Ta3VCr7Al (P3m1), neutral vacancy on the tantalum sublattice (next to 1 Al, 12 Cr and 3 Ta), vs. pure elements, 36 atoms/cell / DFT (r2SCAN) / defect formation energy: 5.39 eV
Mg4Pt2GaSi (P-6m2), neutral Pt-on-Ga antisite, 32-atom cell, from the pure elements / DFT (r2SCAN) (remark: doubtful) / defect formation energy: 1.11 eV
ordered PbSe0.25Te0.75 (Pmmm), neutral vacancy on the lead sublattice (site 1 of 3), vs. pure elements, 32 atoms/cell / DFT-PBEsol (remark: doubtful) / defect formation energy: 2.12 eV
SnSi2Ge3 (Pmm2), neutral vacancy on the silicon sublattice (next to 2 Si and 2 Sn), vs. pure elements, 24 atoms/cell / DFT (r2SCAN) / defect formation energy: 2.40 eV
NbIrNi4 (F-43m), neutral nickel antisite on the iridium site, vs. pure elements, 24 atoms/cell / AM05 (remark: doubtful: it includes the strain energy of another functional's geometry) / defect formation energy: 0.57 eV
Pb2Sn4S3Se3 (P3m1), neutral sulfur antisite on the tin site (site 4 of 4), vs. pure elements, 36 atoms/cell / WC (remark: doubtful: it includes the strain energy of another functional's geometry) / defect formation energy: 2.14 eV
ordered PtS1.5Se0.5 (Pm), neutral vacancy on the sulfur sublattice (site 2 of 3), vs. pure elements, 24 atoms/cell / PET-MAD-S 1.6+D3(BJ) (machine-learned potential) / defect formation energy: 2.55 eV
ordered Sn0.4Si0.6 (Cm), neutral vacancy on the silicon sublattice (site 2 of 6), 30-atom supercell, Si-rich conditions / MACE-MPA-0 (machine-learned potential) (remark: doubtful: a label or description may not fit the structure that was computed) / defect formation energy: 0.77 eV
Sc7Ge2Te2 (Imm2), neutral Te vacancy (7-fold site), 33-atom cell, from the pure elements / DFT (r2SCAN) / defect formation energy: 3.89 eV
Mg3Ag2Al7 (R-3m), neutral Al-on-Ag antisite, 48-atom cell, from the pure elements / TM (remark: doubtful: it includes the strain energy of another functional's geometry) / defect formation energy: 0.64 eV
TaFe4In (F-43m), neutral In-on-Fe antisite, 24-atom cell, from the pure elements / DFT-PBEsol / defect formation energy: 1.98 eV
ordered Sn0.5Ge0.1Si0.4 (Cm), neutral germanium antisite on the silicon site (next to 4 Sn), vs. pure elements, 30 atoms/cell / r2SCAN+D3(BJ)-ATM / defect formation energy: -0.22 eV
MgYScAl (F-43m), neutral Y-on-Al antisite, 32-atom cell, from the pure elements / DFT (r2SCAN) / defect formation energy: 2.59 eV
Y6As5Bi (C2/m), neutral O interstitial, 36-atom cell, from the pure elements / MS-B86bl (remark: doubtful: it includes the strain energy of another functional's geometry) / defect formation energy: -1.52 eV
GeSi13 (Imm2), neutral vacancy on the silicon sublattice (site 6 of 7), 70-atom supercell, Ge-rich conditions / DFT (r2SCAN) / defect formation energy: 3.61 eV
ScMo5 (Cmmm), neutral scandium antisite on the molybdenum site (next to 6 Mo and 2 Sc), 36-atom supercell, Sc-rich conditions / mBEEF (remark: doubtful: it includes the strain energy of another functional's geometry) / defect formation energy: 0.82 eV
Sr3LaPt8 (Cm), neutral interstitial carbon, vs. pure elements, 36 atoms/cell / PET-MAD-S 1.6 (machine-learned potential) / defect formation energy: 2.22 eV
Ga4Al3As7 (R3), neutral Ga vacancy (site 1 of 2), 56-atom cell, from the pure elements / rSCAN (remark: doubtful: it includes the strain energy of another functional's geometry) / defect formation energy: 4.06 eV
K2YBiS4 (P2/m), neutral native yttrium interstitial, vs. pure elements, 32 atoms/cell / SevenNet-0 (machine-learned potential) / defect formation energy: -1.22 eV
SrMgPd5P2 (P4/mmm), neutral magnesium antisite on the phosphorus site, vs. pure elements, 36 atoms/cell / hybrid DFT (HSE06) (remark: doubtful: it includes the strain energy of another functional's geometry) / defect formation energy: 1.45 eV
BaPdGeSi2 (I4mm), neutral vacancy on the palladium sublattice, vs. pure elements, 45 atoms/cell / DFT-PBEsol / defect formation energy: 2.93 eV
Ga2AlAs3 (R3), neutral vacancy on the arsenic sublattice (site 2 of 4), vs. pure elements, 48 atoms/cell / DFT (LDA) (remark: doubtful: it includes the strain energy of another functional's geometry) / defect formation energy: 3.67 eV
ZrMoSeTe3 (P3m1), neutral vacancy on the molybdenum sublattice, vs. pure elements, 24 atoms/cell / r2SCAN+rVV10 / defect formation energy: 3.28 eV
Ga8PAs4Sb3 (Cm), neutral Sb-on-Ga antisite (site 5 of 8), 32-atom cell, from the pure elements / hybrid DFT (HSE06) (remark: doubtful: it includes the strain energy of another functional's geometry) / defect formation energy: 2.27 eV
LuScTa2O8 (C2), neutral vacancy on the oxygen sublattice (site 1 of 4), vs. pure elements, 24 atoms/cell / DFT-PBEsol / defect formation energy: 5.93 eV
Cu6Zn5Ge (P2/m), neutral interstitial nitrogen, vs. pure elements, 24 atoms/cell / DFT (r2SCAN) / defect formation energy: 2.09 eV
LaGaAl3 (I4mm), neutral lanthanum antisite on the aluminum site (4-fold site), vs. pure elements, 45 atoms/cell / r2SCAN+D4 (remark: doubtful: it includes the strain energy of another functional's geometry) / defect formation energy: 1.59 eV
TiNbAl6 (C2/m), neutral vacancy on the aluminum sublattice (next to 8 Al, 2 Nb and 2 Ti), vs. pure elements, 24 atoms/cell / PET-OMAD-S (machine-learned potential) / defect formation energy: 2.18 eV
Sr2TiOsO6 (Fm-3m), neutral vacancy on the oxygen sublattice, vs. pure elements, 40 atoms/cell / SevenNet-l3i5 (machine-learned potential) / defect formation energy: 4.11 eV
Sc6SbAs3S2 (P-1), neutral arsenic antisite on the scandium site (next to 3 As and 3 S), vs. pure elements, 36 atoms/cell / r2SCAN+SOC (remark: doubtful: it includes the strain energy of another functional's geometry) / defect formation energy: 4.38 eV
GaAl7As4Sb4 (R3m), neutral Ga-on-Al antisite (site 3 of 7), 48-atom cell, from the pure elements / r2SCAN+D3(BJ)-ATM (remark: doubtful: it includes the strain energy of another functional's geometry) / defect formation energy: 0.11 eV
WRhPt14 (P4/mmm), neutral W-on-Pt antisite (site 4 of 5), 32-atom cell, from the pure elements / PET-OMat-S (machine-learned potential) / defect formation energy: -1.22 eV